With hybrid DFT (HSE06), we obtain for GdLuScH3O3 in Imm2 a net magnetic moment of 0.00 μB/atom.
With r²SCAN+rVV10, we obtain for orthorhombic calcium silicon nitride (CaSiN₂) in Pbca a net magnetic moment of 0.00 μB/atom.
With r²SCAN+rVV10, we obtain for tetragonal TlInP₂ (thallium indium phosphide) in P-4m2 a net magnetic moment of 0.00 μB/atom.
Calculations on hexagonal intermetallic NbAu₂ in P6/mmm with BEEF-vdW yield a net magnetic moment of 0.00 μB/atom.